Calculated properties

Si: the Si(001) surface with 1 F, 1 Ge and 1 H added, and 1 Si removed, structure 1ad5b3 | PBEsol | relative energy (starting structure = 0): -0.34 eV